Calculated properties

CaN [C2/m, monoclinic] | r²SCAN | second-order elastic constant C11 94.0 GPa | second-order elastic constant C12 18.7 GPa | second-order elastic constant C13 36.0 GPa | second-order elastic constant C22 127 GPa | second-order elastic constant C23 31.0 GPa | second-order elastic constant C33 142 GPa
TmPtGe [Pnma] | r²SCAN | second-order elastic constant C44 75.2 GPa | second-order elastic constant C55 63.6 GPa | second-order elastic constant C66 45.6 GPa
Sn2Cu2Sc [I4/mmm, tetragonal] | r²SCAN | reflectance (λ = 450 nm) 48 % | reflectance (λ = 550 nm) 49 % | reflectance (λ = 633 nm) 57 % | reflectance (λ = 650 nm) 58 %
Cr2MnTe4 [Fd-3m, cubic] | r²SCAN+rVV10 | manganese electric field gradient (V_zz) 0.00 ×10²¹ V/m² | chromium electric field gradient (V_zz) -1.06 ×10²¹ V/m² | quadrupole asymmetry parameter for chromium 0.00 | magnitude of C_Q(Cr) 3.84 MHz | highest NQR transition frequency for Cr 1.92 MHz | tellurium electric field gradient (V_zz) 2.76 ×10²¹ V/m²